First-principles data

compound; space group; system; theory; remark; result
self-trapped holes (a peroxide at charge +2) in amorphous InGaZnO4; -; on atoms within a few Å of an O site at the top of the valence band, originally bonded to Zn at 1.89 Å, Zn at 1.98 Å, Zn at 2.00 Å, Zn at 2.00 Å, Fermi level at the conduction band minimum, against the perfect film; DD-PBE0; "a learned potential made the glass; not checked against measurements, and a related check on crystals missed; one site in one model"; charged-state formation energy (q = +2) 3.98 eV
the gas-phase reaction Ge(NEt2)2 → GeH(NEt2) + EtN=CHMe; -; -; transition-state theory on r2SCAN-D4//PBE0-D3(BJ); not checked against measurements; "log10 of the high-pressure-limit rate constant in s⁻¹ at 200 °C 0.1; log10 of the high-pressure-limit rate constant in s⁻¹ at 300 °C 2.5; log10 of the high-pressure-limit rate constant in s⁻¹ at 400 °C 4.2"
AuCu3-type YSn3; -; -; r2SCAN + spin-orbit coupling + Boltzmann transport; "the same calculation in r2SCAN missed its lab check; the phonons aren't converged; the mean free path is too short for Boltzmann transport to be reliable"; "phonon-limited electrical resistivity at 295 K 33.7 uOhm cm; phonon-limited electrical resistivity at 373 K 41.9 uOhm cm; phonon-limited electrical resistivity at 673 K 71.5 uOhm cm"
stack of HfO2 on In-terminated InAs(001); -; interface 1, the upper cation-terminated (001) face of InAs against HfO2; r2SCAN; "one small model of the interface; the same calculation in HSE06 missed its lab check"; "energy by which the VBM of amorphous HfO2 lies below the VBM of InAs 1.93 eV; CBO, CBM of a-HfO2 minus CBM of InAs 2.53 eV"
dissociation of adsorbed RhH(CO)3 into adsorbed Rh(CO)3 and H on Rh(111); -; -; rev-vdW-DF2; this method puts whole depositions too far uphill; reaction energy relative to isolated adsorbed species, without coadsorbate interactions -0.36 eV
Al2CuMg; Cmcm; relaxed using the r2SCAN functional, a the shortest axis and b the longest; r2SCAN; -; ballistic conductance per unit area across the (111) plane 0.652 ×10¹⁵ S/m²
reaction Ru(dmbd)* → Ru(CH3C(CH)C(CH2)CH3)* + H* on Ru(10-11); -; dmbd: 2,3-dimethylbutadiene; harmonic transition-state theory on r2SCAN+rVV10//rev-vdW-DF2; the same calculation in rev-vdW-DF2 missed its lab check on barriers; "log10 of the forward rate constant in s⁻¹ at 200 °C 9.1; log10 of the forward rate constant in s⁻¹ at 300 °C 9.7; log10 of the forward rate constant in s⁻¹ at 400 °C 10.2; log10 of the reverse rate coefficient in s⁻¹ per surface site at 300 °C, for unit coverages of the reacting species 4.7"
adsorbate-free monoclinic WO3(001) surface; -; ordered monolayer of the alcohol C4H10O (R-OH → RO* + H*, R = butyl, H* on a surface anion), molecular coverage 1.84 nm⁻², 1 per periodic cell; rev-vdW-DF2; "this kind of calculation missed its lab check; such tilts were far too large; protons moved, so the layer isn't quite the equation's product"; θ_tilt of the chains (vs surface normal) 61 deg